Calculated properties

- gas-phase reaction SnMe2(NH2)2 → SnMe(NH2)2 + Me: a collision-limit estimate on ωB97M(2)//PBE0-D3(BJ) (remark: not checked against measurements) log10 of an upper bound on the high-pressure rate constant in s⁻¹ (200 °C) -12.8, log10 of an upper bound on the high-pressure rate constant in s⁻¹ (300 °C) -7.3, log10 of an upper bound on the high-pressure rate constant in s⁻¹ (400 °C) -3.4
- gas-phase reaction TaCl4(NH2) → TaCl3(NH2) + Cl: a collision-limit estimate on r²SCAN-D4//PBE0-D3(BJ) (remark: not checked against measurements) log10 of an upper bound on the high-pressure rate constant in s⁻¹ (200 °C) -25.3, log10 of an upper bound on the high-pressure rate constant in s⁻¹ (300 °C) -17.8, log10 of an upper bound on the high-pressure rate constant in s⁻¹ (400 °C) -12.5
- gas-phase reaction SiF3(SMe) → SiF3 + SMe: a collision-limit estimate on PBE0-D3(BJ) (remark: not checked against measurements) log10 of an upper bound on the high-pressure rate constant in s⁻¹ (200 °C) -23.0, log10 of an upper bound on the high-pressure rate constant in s⁻¹ (300 °C) -15.8, log10 of an upper bound on the high-pressure rate constant in s⁻¹ (400 °C) -10.7
- the gas-phase reaction AlH → Al + H: a collision-limit estimate on CCSD(T)//PBE0-D3(BJ) (remark: not checked against measurements) log10 of an upper bound on the high-pressure rate constant in s⁻¹ (200 °C) -17.8, log10 of an upper bound on the high-pressure rate constant in s⁻¹ (300 °C) -12.0, log10 of an upper bound on the high-pressure rate constant in s⁻¹ (400 °C) -7.9
- gas-phase reaction Al(nPr)Cl2 → AlCl2 + nPr: a collision-limit estimate on CCSD(T)//PBE0-D3(BJ) (remark: not checked against measurements) log10 of an upper bound on the high-pressure rate constant in s⁻¹ (200 °C) -17.3, log10 of an upper bound on the high-pressure rate constant in s⁻¹ (300 °C) -10.9, log10 of an upper bound on the high-pressure rate constant in s⁻¹ (400 °C) -6.4
- gas-phase reaction InCl2I → InCl2 + I: a collision-limit estimate on ωB97M-V//PBE0-D3(BJ) (remark: not checked against measurements) log10 of an upper bound on the high-pressure rate constant in s⁻¹ (200 °C) -10.6, log10 of an upper bound on the high-pressure rate constant in s⁻¹ (300 °C) -5.8, log10 of an upper bound on the high-pressure rate constant in s⁻¹ (400 °C) -2.5
- gas-phase reaction InMe2(iBu) → InMe2 + iBu: a collision-limit estimate on PBE0-D3(BJ) (remark: not checked against measurements) log10 of an upper bound on the high-pressure rate constant in s⁻¹ (200 °C) -6.8, log10 of an upper bound on the high-pressure rate constant in s⁻¹ (300 °C) -2.1, log10 of an upper bound on the high-pressure rate constant in s⁻¹ (400 °C) 1.2
- gas-phase reaction PH2(OSiMe3) → PH2 + OSiMe3: a collision-limit estimate on ωB97M-V//PBE0-D3(BJ) (remark: not checked against measurements) log10 of an upper bound on the high-pressure rate constant in s⁻¹ (200 °C) -24.4, log10 of an upper bound on the high-pressure rate constant in s⁻¹ (300 °C) -16.9, log10 of an upper bound on the high-pressure rate constant in s⁻¹ (400 °C) -11.6
- gas-phase reaction MoF2Cl3 → MoF2Cl2 + Cl: a collision-limit estimate on PBE0-D3(BJ) (remark: not checked against measurements) log10 of an upper bound on the high-pressure rate constant in s⁻¹ (200 °C) -7.3, log10 of an upper bound on the high-pressure rate constant in s⁻¹ (300 °C) -3.1, log10 of an upper bound on the high-pressure rate constant in s⁻¹ (400 °C) 0.0
- gas-phase reaction ReO3H → ReO3 + H: a collision-limit estimate on PBE0-D3(BJ) (remark: not checked against measurements) log10 of an upper bound on the high-pressure rate constant in s⁻¹ (200 °C) -19.6, log10 of an upper bound on the high-pressure rate constant in s⁻¹ (300 °C) -13.2, log10 of an upper bound on the high-pressure rate constant in s⁻¹ (400 °C) -8.7
- gas-phase reaction GeCl3(OtBu) → GeCl2(OtBu) + Cl: a collision-limit estimate on ωB97M(2)//PBE0-D3(BJ) (remark: not checked against measurements) log10 of an upper bound on the high-pressure rate constant in s⁻¹ (200 °C) -24.8, log10 of an upper bound on the high-pressure rate constant in s⁻¹ (300 °C) -17.4, log10 of an upper bound on the high-pressure rate constant in s⁻¹ (400 °C) -12.3
- gas-phase reaction GaH2(NiPr2) → GaH2 + NiPr2: a collision-limit estimate on ωB97M-V//PBE0-D3(BJ) (remark: not checked against measurements) log10 of an upper bound on the high-pressure rate constant in s⁻¹ (200 °C) -17.0, log10 of an upper bound on the high-pressure rate constant in s⁻¹ (300 °C) -10.7, log10 of an upper bound on the high-pressure rate constant in s⁻¹ (400 °C) -6.3